the gas-phase dissociative ionization e⁻ + BHMeCl → BHMe + Cl⁺ + 2 e⁻; CCSD(T)//ωB97X-D3(BJ) (remark: not checked against measurements); minimum energy thermochemically required for the reaction at 0 K 18.22 eV
gas-phase dissociative electron attachment e⁻ + MoCl5(NHMe2) → MoCl5⁻ + HNMe2; ωB97M-V//ωB97X-D3(BJ) (remark: not checked against measurements); minimum energy thermochemically required for the reaction at 0 K -3.21 eV
Br-atom loss on electron ionization of gaseous AuBr$_{2}$ (products: AuBr⁺ + Br + 2 e⁻); B2GP-PLYP-D3(BJ)//ωB97X-D3(BJ) (remark: not checked against measurements); minimum energy thermochemically required for the reaction at 0 K 12.00 eV
dissociative electron capture by gaseous CFBr$_{3}$ to give CFBr$_{2}$ + Br⁻; CCSD(T)//ωB97X-D3(BJ) (remark: not checked against measurements); minimum energy thermochemically required for the reaction at 0 K -0.76 eV
the gas-phase dissociative ionization e⁻ + HfOI → HfO + I⁺ + 2 e⁻; r2SCAN-D4//ωB97X-D3(BJ) (remark: not checked against measurements; includes a large, rough spin-orbit shift); minimum energy thermochemically required for the reaction at 0 K 13.67 eV
dissociative electron capture by gaseous C$_{2}$F$_{3}$I to give C$_{2}$F$_{3}$ + I⁻, parent molecule: trifluoroiodoethylene; B2GP-PLYP-D3(BJ)//ωB97X-D3(BJ) (remark: not checked against measurements); minimum energy thermochemically required for the reaction at 0 K -0.04 eV
dissociative electron capture by gaseous MoO$_{2}$FCl to give MoO$_{2}$Cl + F⁻; B2GP-PLYP-D3(BJ)//ωB97X-D3(BJ) (remark: not checked against measurements); minimum energy thermochemically required for the reaction at 0 K 2.28 eV
gas-phase dissociative electron attachment e⁻ + MoCpCl(CO) → MoCp(CO) + Cl⁻; PBE0-D3(BJ)//ωB97X-D3(BJ) (remark: not checked against measurements; a ground state's spin is unsure); minimum energy thermochemically required for the reaction at 0 K 0.97 eV
gas-phase dissociative ionization e⁻ + TaCl4(OtBu) → TaCl3(OtBu)⁺ + Cl + 2 e⁻; r2SCAN-D4//ωB97X-D3(BJ) (remark: not checked against measurements); minimum energy thermochemically required for the reaction at 0 K 10.08 eV
IrO + Cl⁺ + 2e⁻ channel in the electron ionization of gas-phase IrOCl; ωB97M-V//ωB97X-D3(BJ) (remark: not checked against measurements; a ground state's spin is unsure); minimum energy thermochemically required for the reaction at 0 K 16.98 eV
gas-phase reaction e + Co(C$_{2}$H$_{4}$) → Co⁺ + C$_{2}$H$_{4}$ + 2e; B2GP-PLYP-D3(BJ)//ωB97X-D3(BJ) (remark: not checked against measurements; a ground state's spin is unsure); minimum energy thermochemically required for the reaction at 0 K 7.54 eV
gas-phase ion-pair formation e⁻ + Au(PMe3) → Au⁻ + PMe3⁺ + e⁻; B2GP-PLYP-D3(BJ)//ωB97X-D3(BJ) (remark: not checked against measurements); minimum energy thermochemically required for the reaction at 0 K 7.02 eV